Calculated properties

formula, system, theory, remark, harmonic wavenumber of the O–H stretching mode [cm-1], O–H distance [Å], net charge on H by Bader partitioning [e]
a-InGaZnO₄ (cooled at 270 K/ps) with interstitial H, "charge +1 (hydroxyl), O–Zn bond lengths 2.08 and 2.11 Å, O–In 2.19 Å, H to next O 2.21 Å", r²SCAN, a learned potential made the glass; this method's wavenumbers just missed their lab check, 3581, 0.975, 0.60